Computed values

Ga6AsN5 [P31m]
functional: DFT (r2SCAN)
hole mass (harmonic mean over directions): 0.388 m_e
shear modulus (Hill average): 92.58 GPa
Young's modulus (Hill average): 233.0 GPa
energy of mixing from GaN and GaAs in the P63mc structure: 156.6 meV/atom
Poisson's ratio (Hill average): 0.258
Vickers hardness (empirical estimate): 13.98 GPa

Ba2AuP [Fm-3m], (110) slab, slab thickness = 13.8 Å
functional: hybrid DFT (HSE06)
electron affinity: 2.3 eV